Calculated properties

r²SCAN predicts that the (100) surface of HfNb5C4 (C2/m) (13.2 Å film) has a surface energy of 2.26 J/m². r²SCAN gives the (0001) CaPd3Au2 surface (R-3m, rhombohedral) (7.0 Å thin film) a surface energy of 1.14 J/m².